DFT results

According to PET-MAD scaled to r²SCAN+rVV10, in a cluster expansion on structures that the potential relaxed and DFT didn't, CuGa3As2Se2 (P-4m2) (pair: Cu Ga) has an order–disorder temperature TOD from a cluster expansion fitted to ML-potential energies and scaled to DFT of 3330 K, an antisite defect fraction xAS(1000 K) from a DFT-scaled MLFF cluster expansion of 2.0 % and a chemical ordering energy from a cluster expansion fitted to a machine-learning potential and rescaled to DFT of 108 meV per atom. According to PET-OMATPES scaled to r²SCAN, in a cluster expansion on structures that the potential relaxed and DFT didn't, monoclinic Y2RuGe2 (C2/m, No. 12) (pair: Ge Ru) (remark: or higher) has an order–disorder temperature TOD from a cluster expansion fitted to ML-potential energies and scaled to DFT of 4000 K and a complete disordering temperature (MLIP-based cluster expansion, scaled to DFT) of 4000 K.